Si3N4(0001) (β phase, NH2: 6.0 nm⁻², NH: 6.0 nm⁻²), N atom (in a molecule with no bond to the surface; bonded to N and C) of intact adsorbed benzotriazole, 0.67 nm⁻² coverage / r²SCAN+rVV10 / bond length N-N 1.30 Å / bond length N-C 1.37 Å / height above the adsorbate-free surface's top heavy atom 3.2 Å
gaseous Ni(allyl), name: (allyl)nickel / binary-encounter-Bethe (BEB) theory on G0W0 levels//ωB97X-D3(BJ) (remark: not checked against measurements) / electron-impact ionization rate coefficient (Maxwellian electrons, kT = 2 eV) 9.3e-16 m³/s / electron-impact ionization rate coefficient (Maxwellian electrons, kT = 3 eV) 5e-15 m³/s / electron-impact ionization rate coefficient (Maxwellian electrons, kT = 5 eV) 2.4e-14 m³/s / electron-impact ionization rate coefficient (Maxwellian electrons, kT = 10 eV) 1e-13 m³/s
V_O+H+F near the interface of amorphous HfO2 on amorphous InGaZnO4, 0.0 Å from interface 1 on the amorphous HfO2 side / HISS (remark: one site in one model; shallow levels aren't counted) / stable charge across the gap of amorphous InGaZnO4 2 e
2H-stacked WSe2 (P63/mmc) in which molybdenum substitutes for 4.17% of the tungsten atoms (impurity density 6.7×10²⁰ cm⁻³), neutral dopants periodically arranged in the layered bulk, cell fixed to the undoped r2SCAN+rVV10 one, spin-orbit interaction omitted / LAK on r²SCAN+rVV10 geometries (remark: not checked against measurements) / shift of the valence band edge on doping (aligned at the host's cores) -0.006 eV / spectral weight kept by the valence band edge 100 % / share of the valence band edge on Mo 4.2 % / shift of the conduction band edge on doping (aligned at the host's cores) -0.012 eV / spectral weight kept by the conduction band edge 99 % / share of the conduction band edge on Mo 8.4 %